## substitutional Al on the Si site with added H near the SiO2/4H-SiC{0001} interface, 3.2 Å into the 4H-SiC from interface 1, the Si face, (0001), of 4H-SiC against SiO2
r2SCAN results
remark: one site in one model; shallow levels aren't counted
energetically favored charge state across the whole 4H-SiC bandgap: 0.00 e